Calculated properties

cubic tungstic oxide, nitrogen substitutional on oxygen (N_O), doped with 8.33% nitrogen
functional: r2SCAN
total spin moment per cell: 1 Bohr magnetons

O3-NaScO2, neutral vacant scandium site (Va_Sc), supercell of 28 atoms
functional: rev-vdW-DF2
total spin moment per cell: 3 Bohr magnetons
maximum local spin moment: 0.301 Bohr magnetons

Zn2HfO4 [I41/amd], P substituting for O, 1 in 16
functional: PBEsol
remark: doubtful
total spin moment per cell: 0.332 Bohr magnetons
maximum local spin moment: 0.094 Bohr magnetons

α-silicon nitride [P31c, #159], neutral nitrogen self-interstitial (N_i), supercell of 28 atoms
functional: PBE
total spin moment per cell: 1 Bohr magnetons
maximum local spin moment: 0.187 Bohr magnetons

Al5PAs2Sb2 [Cm, #8], tin substitutional on antimony (Sn_Sb) (site 1 of 2), substitution level 1/6
functional: PBEsol
remark: doubtful
total spin moment per cell: 0.332 Bohr magnetons
maximum local spin moment: 0.069 Bohr magnetons

YSc3AlN5 [Cm, #8], neutral nitrogen self-interstitial (N_i), supercell of 30 atoms
functional: TPSS
remark: doubtful: the moment doesn't fit the electron count, so bands are partly filled on this k-mesh
total spin moment per cell: 0.709 Bohr magnetons
maximum local spin moment: 0.138 Bohr magnetons

LiCuBr2 [Pmn21, #31], cadmium substitutional on copper (Cd_Cu), doped with 12.5% cadmium
functional: PBEsol
remark: doubtful
total spin moment per cell: 0.926 Bohr magnetons

Sc4YN5 [C2/m, #12], carbon substitutional on nitrogen (C_N) (next to 4 Sc and 2 Y), doped with 6.67% carbon
functional: r2SCAN+D3(BJ)-ATM
remark: doubtful: the cell isn't fully relaxed
total spin moment per cell: 0.637 Bohr magnetons
maximum local spin moment: 0.273 Bohr magnetons

In2Al3As5 [C2], Pb substituting for Al (site 1 of 2), 1 in 9
functional: r2SCAN
total spin moment per cell: 0.917 Bohr magnetons
maximum local spin moment: 0.085 Bohr magnetons

BeZnSe2 [R3m, #160], neutral hydrogen at an interstitial site (H_i), supercell of 28 atoms
functional: r2SCAN
total spin moment per cell: 1 Bohr magnetons
maximum local spin moment: 0.256 Bohr magnetons

InGaN2 [P-4m2, #115], neutral vacant indium site (Va_In), supercell of 32 atoms
functional: PBE+D3(BJ)
total spin moment per cell: 3 Bohr magnetons
maximum local spin moment: 0.684 Bohr magnetons

GaAl7N8 [Pm, #6], neutral vacant nitrogen site (Va_N) (site 3 of 8), supercell of 32 atoms
functional: PBE
remark: doubtful
total spin moment per cell: 0.500 Bohr magnetons
maximum local spin moment: 0.029 Bohr magnetons